Zr(C2H4)CpCl2 adsorbed on Al-terminated D023-ZrAl3(110) by rev-vdW-DF2 -> longest Zr-Cl bond length in the adsorbate 2.67 Å